Calculated properties

Within BLYP, MgPb₃S₃Se (R3m) (+3% isotropic strain within the (0001) plane) is found to have a volume of 28.4 Å^3/atom.

Within GGA-PBEsol, Ni₂AuAl₅ (P2) is found to have a volume of 13.9 Å^3/atom.